Formula  Symmetry  Functional  D_calc [g/cc]
N2S5O4Cl4  C2, No. 5  r²SCAN+D4  2.07